DFT results

Task: estimate the r²SCAN+rVV10 result for a surface Zn atom (bonded to 3 O, and to Cl of the adsorbate; 1.5 Å below the adsorbate-free surface's top heavy atom; one of 2 alike) beside reacted SiMe3Cl (split into C3H9Si (on O) and Cl (on Zn)) on clean a-InGaZnO4 slab (θ = 0.86 nm⁻²) (remark: one small patch, and a learned potential made the glass; other products may be lower).
Answer: distance from Zn to its nearest bonded O neighbour 1.90 Å, max. Zn-O bond distance 2.04 Å and d(Zn–Cl_ads) 2.29 Å